Calculated properties

CsCl-type AuY by PET-OMat-S (machine-learned potential) -> longitudinal wave velocity of the polycrystalline aggregate 3.394 km s⁻¹, transverse elastic wave velocity in the polycrystal 1.614 km s⁻¹, Debye temperature from elastic wave velocities 189.0 K